Calculated properties

formula; space group; case; theory; remark; result
Zn₄Te₃Se; P4̄3m; silicon in an interstitial position (Siᵢ); r²SCAN+rVV10; -; "single-atom silicon binding energy in the host -3.22 eV; change in cell volume induced by one extra silicon atom 30.9 Å³; net cell magnetic moment change ΔM for one added Si atom 0.00 Bohr magnetons"
Zr₂InN; P6₃/mmc; silicon in an interstitial position (Siᵢ); DFT (r2SCAN); -; "single-atom silicon binding energy in the host -2.05 eV; change in cell volume induced by one extra silicon atom 9.3 Å³; net cell magnetic moment change ΔM for one added Si atom 0.00 Bohr magnetons"
B27 TiSi; -; silicon self-interstitial (Siᵢ); DFT (r2SCAN); -; "single-atom silicon binding energy in the host -3.76 eV; change in cell volume induced by one extra silicon atom 17.5 Å³; net cell magnetic moment change ΔM for one added Si atom 0.00 Bohr magnetons"
Ti₃Ni₇; C2/m; silicon in an interstitial position (Siᵢ); DFT (r2SCAN); with the framework broken; single-atom silicon binding energy in the host -0.89 eV
PbO2; Pnma; interstitial Si; DFT (r2SCAN); -; "single-atom silicon binding energy in the host 7.14 eV; change in cell volume induced by one extra silicon atom 47.6 Å³; net cell magnetic moment change ΔM for one added Si atom 0.00 Bohr magnetons"
Sc4HfN4; R-3m; interstitial Si; DFT (r2SCAN); -; "single-atom silicon binding energy in the host -0.07 eV; change in cell volume induced by one extra silicon atom 19.7 Å³; net cell magnetic moment change ΔM for one added Si atom 0.00 Bohr magnetons"
YB₄; P4/mbm; silicon in an interstitial position (Siᵢ); DFT (r2SCAN); with one B atom pushed out of its site, with the framework broken; single-atom silicon binding energy in the host -3.52 eV
HfZr₅N₄; C2/m; silicon in an interstitial position (Siᵢ); DFT (r2SCAN); -; "single-atom silicon binding energy in the host -0.64 eV; change in cell volume induced by one extra silicon atom 17.0 Å³; net cell magnetic moment change ΔM for one added Si atom 0.00 Bohr magnetons"
Sr₂Fe₂OSe₂F₂; I4/mmm; silicon in an interstitial position (Siᵢ); DFT (r2SCAN); with the framework broken; single-atom silicon binding energy in the host -2.98 eV
CaGd₄O₇; P1̄; silicon in an interstitial position (Siᵢ); DFT (r2SCAN); with the framework broken; single-atom silicon binding energy in the host -4.76 eV
higher manganese silicide Mn₄Si₇; -; silicon self-interstitial (Siᵢ); DFT (r2SCAN); may include the filling of a band, with the framework broken; single-atom silicon binding energy in the host -3.67 eV
Cs₂K₂TeO₅; P4₂/mnm; silicon in an interstitial position (Siᵢ); DFT (r2SCAN); with the framework broken; single-atom silicon binding energy in the host 3.39 eV
Mg₂Pt₆B; P4/mmm; silicon in an interstitial position (Siᵢ); DFT (r2SCAN); -; "single-atom silicon binding energy in the host 0.80 eV; change in cell volume induced by one extra silicon atom 29.6 Å³; net cell magnetic moment change ΔM for one added Si atom 0.00 Bohr magnetons"
Mg4CdTe5; P3m1; interstitial Si; r²SCAN+rVV10; with the framework broken; single-atom silicon binding energy in the host -3.00 eV
UZrC₂; R3̄m; silicon in an interstitial position (Siᵢ); DFT (r2SCAN); with one C atom pushed out of its site; "single-atom silicon binding energy in the host -3.71 eV; change in cell volume induced by one extra silicon atom 20.2 Å³"
IrZn₁₅; P6̄m2; silicon in an interstitial position (Siᵢ); DFT (r2SCAN); for that concentration alone, with the framework broken; single-atom silicon binding energy in the host -1.34 eV
HfAs₂; Pnma; silicon in an interstitial position (Siᵢ); DFT (r2SCAN); with a doubt in its output; single-atom silicon binding energy in the host -4.01 eV
Sc2MgO; R-3m; interstitial Si; DFT (r2SCAN); -; "single-atom silicon binding energy in the host -0.29 eV; change in cell volume induced by one extra silicon atom 12.8 Å³; net cell magnetic moment change ΔM for one added Si atom 0.00 Bohr magnetons"
La₉Ni₅O₁₉; Fmm2; silicon in an interstitial position (Siᵢ); r²SCAN+U; with one Ni atom pushed out of its site, with the framework broken; single-atom silicon binding energy in the host 6.36 eV